First-principles data

| Formula | System | Method | r(Ga–As_leaving) [angstrom] | Imaginary frequency (absolute value) [cm^-1] |
|---|---|---|---|---|
| the second transition state in the aqueous cleavage of the Ga-As bond of Ga(OH)2(H2O)-AsH2 (a cluster model of GaAs) by HF | 1 further explicit water, etchant at 1 mol/L, a path on which the metal first binds the new group; at this point: 3 H transfers | B3LYP-D4/C-PCM | 2.442 | 1077 |